Computed values

PET-OMAD-S (machine-learned potential) predicts that tetragonal calcium chloride has a structural energy difference relative to the Pnnm form of 0.090 meV atom⁻¹.